First-principles data

* hydroxylated α-cristobalite SiO2(101) with 4.9 single silanols per nm², reaction O-H* + Cr(acac)3 → O-Cr(acac)2* + Hacac (first ligand exchange), 1.63 nm² surface cell: ωB97M-V//r²SCAN+rVV10 (remark: r2SCAN+rVV10 missed its lab check on barriers; the path ends above the lowest product, and the step's own rise may be far lower; the saddle may be that of another motion) overall reaction barrier, maximum energy rise from any state to a subsequent state, including product desorption 1.66 eV
* Si(111), with one H on each top Si atom, etch step (*Si)SiH2F + H(g) → *Si• + SiH3F(g) (H• breaking the last Si-Si back bond), 1.15 nm² cell: HSE06-D3(BJ)//r²SCAN+rVV10 (remark: this method missed its lab check on barriers; no saddle was found; semilocal DFT tends to lower or remove radicals' barriers) effective barrier (largest energy rise from an earlier to a later state along the pathway, including desorption) 0.30 eV
* inward B transport at the C54-TiSi2(131) surface terminated by both Si and Ti, axes a < b < c, 1.4 B atoms/nm², from its most stable site up to 2.15 Å deep to that 2.15 to 4.3 Å deep: rev-vdW-DF2 (remark: not checked against measurements; the saddle leads to a state with a displaced host atom) overall activation energy (no ZPE) 1.20 eV, ZPE-corrected barrier minus uncorrected barrier -0.02 eV, attempt frequency at 300 °C 7.2e+12 s⁻¹
* hydroxyl-terminated α-Al2O3(0001), 15.3 bridging OH per nm², reaction OH* + EtSH → SEt* + H2O (surface group's replacement), 1.37 nm² surface cell: HSE06-D3(BJ)//r²SCAN+rVV10 (remark: not checked against measurements; a lower path may exist; the path ends above the lowest product, and the step's own rise may be far lower; the product isn't quite the equation's) overall reaction barrier, maximum energy rise from any state to a subsequent state, including product desorption 2.97 eV
* hydroxylated m-HfO2(-111) (2.3 terminal OH nm⁻², 2.3 bridging OH nm⁻²), reaction O-H* + Ru(EtCp)2 → O-Ru(EtCp)* + EtCpH (first ligand exchange), 1.31 nm² surface cell: r²SCAN+rVV10 (remark: this method missed its lab check on barriers; the path ends above the lowest product, and the step's own rise may be far lower; the reference surface relaxed to a lower form) overall reaction barrier, maximum energy rise from any state to a subsequent state, including product desorption 2.99 eV